According to transition-state theory with Eckart tunneling on PBE0-D3(BJ)//ωB97X-D3(BJ), the gas-phase ligand-exchange reaction BBr$_2$CH$_3$ + Al(CH$_3$)$_3$ → BBr(CH$_3$)$_2$ + Al(CH$_3$)$_2$Br (remark: not checked against measurements; overstated, as the saddle lies below the reactants) has a log10 of the rate constant in cm³ molecule⁻¹ s⁻¹ (100 °C, high-pressure limit) of -14.2, a log10 of the rate constant in cm³ molecule⁻¹ s⁻¹ (200 °C, high-pressure limit) of -14.4, a log10 of the rate constant in cm³ molecule⁻¹ s⁻¹ (300 °C, high-pressure limit) of -14.4 and a log10 of the rate constant in cm³ molecule⁻¹ s⁻¹ (400 °C, high-pressure limit) of -14.4.
At the transition-state theory with Eckart tunneling on ωB97M-V//ωB97X-D3(BJ) level, WO2Cl2 + SiH(CH3)3 → WH(O)2Cl + SiCl(CH3)3 (gas-phase ligand exchange) (remark: not checked against measurements) shows a log10 of the rate constant in cm³ molecule⁻¹ s⁻¹ (100 °C, high-pressure limit) of -25.4, a log10 of the rate constant in cm³ molecule⁻¹ s⁻¹ (200 °C, high-pressure limit) of -23.2, a log10 of the rate constant in cm³ molecule⁻¹ s⁻¹ (300 °C, high-pressure limit) of -21.8 and a log10 of the rate constant in cm³ molecule⁻¹ s⁻¹ (400 °C, high-pressure limit) of -20.7.
According to transition-state theory with Eckart tunneling on ωB97M-V//ωB97X-D3(BJ), the gas-phase ligand exchange HfHCl3 + SiH4 → HfH2Cl2 + SiH3Cl (remark: not checked against measurements) has a log10 of the rate constant in cm³ molecule⁻¹ s⁻¹ (100 °C, high-pressure limit) of -28.7, a log10 of the rate constant in cm³ molecule⁻¹ s⁻¹ (200 °C, high-pressure limit) of -25.5, a log10 of the rate constant in cm³ molecule⁻¹ s⁻¹ (300 °C, high-pressure limit) of -23.4 and a log10 of the rate constant in cm³ molecule⁻¹ s⁻¹ (400 °C, high-pressure limit) of -21.9.
At the transition-state theory with Eckart tunneling on CCSD(T)//ωB97X-D3(BJ) level, the gas-phase reaction Hf(CH$_3$O)$_2$Cl$_2$ + CH$_3$OH → Hf(CH$_3$O)$_3$Cl + HCl (remark: the same calculation in ωB97M-V missed its lab check on rates; its basis overbinds saddles with such heavy atoms, so the barrier is probably too low) shows a log10 of the rate constant in cm³ molecule⁻¹ s⁻¹ (100 °C, high-pressure limit) of -16.0, a log10 of the rate constant in cm³ molecule⁻¹ s⁻¹ (200 °C, high-pressure limit) of -15.7, a log10 of the rate constant in cm³ molecule⁻¹ s⁻¹ (300 °C, high-pressure limit) of -15.5 and a log10 of the rate constant in cm³ molecule⁻¹ s⁻¹ (400 °C, high-pressure limit) of -15.3.